Calculated properties

| formula | symmetry | system | functional | remark | result |
|---|---|---|---|---|---|
| corundum (alumina) | - | complex of a gallium atom occupying an aluminum lattice site and an aluminum monovacancy, charge 0, spin 3/2, about C1 symmetry, nucleus: O with 3 Al at 1.86 to 1.93 Å, 3.28 Å from the atom with the most spin | DD-PBE0 on HSE06 geometries | a state with opposed spins is lower; the ground state is unsure | isotropic ¹⁷O hyperfine coupling a -18.0 MHz; axial ¹⁷O hyperfine coupling b (A∥ = a + 2b) -42.1 MHz; quadrupole coupling eQVzz/h of ¹⁷O -13.8 MHz; net spin on the atom (in its Voronoi cell) 0.814 electrons |
| wurtzite zinc oxide | P63mc | complex of a lithium atom occupying a zinc lattice site and an oxygen monovacancy, charge 0, spin 1/2, about Cs symmetry, nucleus: O with 4 Zn at 1.95 to 1.99 Å, 1.95 Å from the atom with the most spin, mean of 2 alike | HSE06 | this charge is never the stable one | isotropic ¹⁷O hyperfine coupling a -20.3 MHz; axial ¹⁷O hyperfine coupling b (A∥ = a + 2b) -3.74 MHz; quadrupole coupling eQVzz/h of ¹⁷O -0.88 MHz; field-gradient asymmetry η 0.34; net spin on the atom (in its Voronoi cell) 0.024 electrons; net s spin on the atom (in its PAW sphere) 0.002 electrons |